DFT results

DFT (LDA) predicts that Mn3ZnS2Te2 [R3m] (remark: not the ground state) has a DOS near E_F (about ±0.2 eV) of 0.365 states/eV per atom, a DOS spin polarization near E_F of -82.80 % and a maximum atom-resolved spin moment of 4.820 μB. DFT (r2SCAN) gives Ti₂TaMo₃ [No. 65] (+1% [100] uniaxial strain) a DOS near E_F (about ±0.2 eV) of 1.440 states/eV per atom, a strain-induced change in total energy of 0.332 meV per atom and a σ_uniaxial (tensile > 0) of 0.651 GPa. DFT-PBEsol predicts that Ir₂CoCuAl₄ [No. 21] has a DOS near E_F (about ±0.2 eV) of 0.583 states/eV per atom, a DOS spin polarization near E_F of -49.74 %, a Hill-averaged shear modulus G_H of 87.22 GPa, a VRH Young's modulus of 227.2 GPa, a maximum atom-resolved spin moment of 0.983 μB and a Hill-averaged Poisson ratio of 0.303. OFR2 predicts that ZrMoSe₃Te [No. 156] (under biaxial strain of +0.5% in the (0001) plane) has a DOS near E_F (about ±0.2 eV) of 0.358 states/eV per atom. DFT (r2SCAN) gives Zr2GaN [R-3m] (on the lattice of Ti2GaN) a DOS near E_F (about ±0.2 eV) of 0.266 states/eV per atom, a Fermi velocity averaged over the Fermi surface of 6.144 10⁵ m/s, a free-carrier plasma energy averaged over all directions of 4.852 eV, a Drude ħω_p (ab-plane component) of 4.964 eV, a c-axis unscreened plasma energy of 4.620 eV and a ⟨ρλ⟩ (orientational average) of 14.17 10⁻¹⁶ Ω m². DFT-PBEsol predicts that NdNi₄Cd [No. 216] (remark: doubtful) has a DOS near E_F (about ±0.2 eV) of 1.581 states/eV per atom and a DOS spin polarization near E_F of 70.73 %. HSE03 gives CaNi₂LiZn₂ [No. 164] a DOS near E_F (about ±0.2 eV) of 0.390 states/eV per atom. MS-PBEl predicts that Mg₄LaY [No. 216] has a DOS near E_F (about ±0.2 eV) of 1.017 states/eV per atom. optB86b-vdW gives WCu₆Sn [No. 123] (at the lattice parameters of WRh₆Sn) a DOS near E_F (about ±0.2 eV) of 0.690 states/eV per atom. rev-vdW-DF2 predicts that InSn3 [I4/mmm] (remark: doubtful) has a DOS near E_F (about ±0.2 eV) of 0.464 states/eV per atom. rev-vdW-DF2 predicts that CdAl₂Te₄ [No. 97] has a DOS near E_F (about ±0.2 eV) of 0.236 states/eV per atom. DFT (r2SCAN) predicts that HfNi₂Si₃ [No. 115] has a DOS near E_F (about ±0.2 eV) of 0.297 states/eV per atom.